Compound; Symmetry; Method; Remark; ΔE (vs. Pbca phase) [meV/atom]
rutile HfO2; P42/mnm; SCAN; doubtful: it includes the strain energy of another functional's geometry; 30.68